Simulation summary

InAl3As2P2 (space group P3m1, trigonal) by r2SCAN meta-GGA -> lowest optical-branch frequency at the BZ center (negative for an imaginary mode) 54.17 cm⁻¹